DFT results

Al(CH$_3$CH(CH$_2$)CH$_3$)2F(ads) on NiAl(100) (Al termination) / detailed balance with unit sticking on optB88-vdW//rev-vdW-DF2 (remark: the same calculation in rev-vdW-DF2 missed its lab check on binding energies; some starts fell apart, so it may be short-lived) / log₁₀ of the desorption rate coefficient in s⁻¹ at 200 °C: -8.6 / log₁₀ of the desorption rate coefficient in s⁻¹ at 300 °C: -3.9 / log₁₀ of the desorption rate coefficient in s⁻¹ at 400 °C: -0.5
CH$_3$CHO on the Al/Ru-terminated (110) surface of RuAl / detailed balance with unit sticking on r2SCAN+rVV10//rev-vdW-DF2 (remark: the same calculation in rev-vdW-DF2 missed its lab check on binding energies; the slab's lower magnetic state isn't used) / log₁₀ of the desorption rate coefficient in s⁻¹ at 200 °C: -1.4 / log₁₀ of the desorption rate coefficient in s⁻¹ at 300 °C: 2.0 / log₁₀ of the desorption rate coefficient in s⁻¹ at 400 °C: 4.3
Cu(Me-amd) adsorbed on Al/Cu-terminated η2-CuAl(001) (axes b < c < a), Me-amd: N,N'-dimethylacetamidinate / detailed balance with unit sticking on RPBE//rev-vdW-DF2 (remark: the same calculation in rev-vdW-DF2 missed its lab check on binding energies) / log₁₀ of the desorption rate coefficient in s⁻¹ at 200 °C: -11.8 / log₁₀ of the desorption rate coefficient in s⁻¹ at 300 °C: -6.3 / log₁₀ of the desorption rate coefficient in s⁻¹ at 400 °C: -2.4
cyclo[C(CH3)CH2CH2CH2CH] adsorbed on Ir(100) / detailed balance with unit sticking on r2SCAN+rVV10//rev-vdW-DF2 (remark: the same calculation in rev-vdW-DF2 missed its lab check on binding energies) / log₁₀ of the desorption rate coefficient in s⁻¹ at 200 °C: -4.5 / log₁₀ of the desorption rate coefficient in s⁻¹ at 300 °C: -0.5 / log₁₀ of the desorption rate coefficient in s⁻¹ at 400 °C: 2.2
CH2CCHCCH adsorbed on Sc/Si-terminated ScSi(010) (axes c < a < b) / detailed balance with unit sticking on r2SCAN+rVV10//rev-vdW-DF2 (remark: the same calculation in rev-vdW-DF2 missed its lab check on binding energies) / log₁₀ of the desorption rate coefficient in s⁻¹ at 200 °C: -20.9 / log₁₀ of the desorption rate coefficient in s⁻¹ at 300 °C: -13.9 / log₁₀ of the desorption rate coefficient in s⁻¹ at 400 °C: -8.9
Al(CH$_2$CHCH$_2$)(C$_2$H$_5$)$_2$ adsorbed on the Al-terminated Ni$_2$Al$_3$(10-11) surface / detailed balance with unit sticking on rev-vdW-DF2 (remark: this method missed its lab check on binding energies) / log₁₀ of the desorption rate coefficient in s⁻¹ at 200 °C: -5.6 / log₁₀ of the desorption rate coefficient in s⁻¹ at 300 °C: -1.3 / log₁₀ of the desorption rate coefficient in s⁻¹ at 400 °C: 1.7
HN(CH$_3$)$_2$ adsorbed on Al/Cu-terminated θ-CuAl$_2$ (101) slab / detailed balance with unit sticking on optB88-vdW//rev-vdW-DF2 (remark: the same calculation in rev-vdW-DF2 missed its lab check on binding energies) / log₁₀ of the desorption rate coefficient in s⁻¹ at 200 °C: 5.2 / log₁₀ of the desorption rate coefficient in s⁻¹ at 300 °C: 7.1 / log₁₀ of the desorption rate coefficient in s⁻¹ at 400 °C: 8.4
CH$_3$CH$_2$NH$_2$ on the Co/Si-terminated (110) surface of CoSi$_2$ / detailed balance with unit sticking on rev-vdW-DF2 (remark: this method missed its lab check on binding energies) / log₁₀ of the desorption rate coefficient in s⁻¹ at 200 °C: 4.7 / log₁₀ of the desorption rate coefficient in s⁻¹ at 300 °C: 6.8 / log₁₀ of the desorption rate coefficient in s⁻¹ at 400 °C: 8.3
SiI$_3$N(CH$_3$)$_2$ on the Si/Ti-terminated (0001) surface of Ti$_5$Si$_3$ / detailed balance with unit sticking on optB88-vdW//rev-vdW-DF2 (remark: the same calculation in rev-vdW-DF2 missed its lab check on binding energies; the program warned about an electronic state) / log₁₀ of the desorption rate coefficient in s⁻¹ at 200 °C: -1.6 / log₁₀ of the desorption rate coefficient in s⁻¹ at 300 °C: 2.0 / log₁₀ of the desorption rate coefficient in s⁻¹ at 400 °C: 4.5
AlH2Br adsorbed on Al-terminated D023-ZrAl3(110) / detailed balance with unit sticking on r2SCAN+rVV10//rev-vdW-DF2 (remark: the same calculation in rev-vdW-DF2 missed its lab check on binding energies) / log₁₀ of the desorption rate coefficient in s⁻¹ at 200 °C: -8.2 / log₁₀ of the desorption rate coefficient in s⁻¹ at 300 °C: -3.8 / log₁₀ of the desorption rate coefficient in s⁻¹ at 400 °C: -0.7